Calculated properties

- ordered In0.5Ga0.25Al0.25P [R3m, No. 160], (0001)-plane biaxial strain: +1.6%, cell clamped out of plane: PET-OMAD-S (machine-learned potential) E_strained − E_unstrained 6.016 meV atom⁻¹, mean in-plane stress (negative in compression) 2.558 GPa
- C10H8ClNO2S [P-1]: r2SCAN meta-GGA (remark: doubtful) electron effective mass m* 3.94 mₑ
- ordered Cd0.4Zn0.6Se0.2S0.2Te0.6 [Cm, No. 8], Cm atomic arrangement with 56% mixed pairs: DFT (PBEsol) cell volume per atom 27.3 Å³ per atom
- MgAc2O4 [I4/mmm, No. 139]: r2SCAN meta-GGA directional harmonic mean hole mass ⟨1/mh*⟩⁻¹ 1.479 mₑ